DFT results

- LaAuZn2Al (Imm2): hybrid DFT (HSE06) density of states N(E) averaged over approximately EF ± 0.2 eV 0.488 states/eV per atom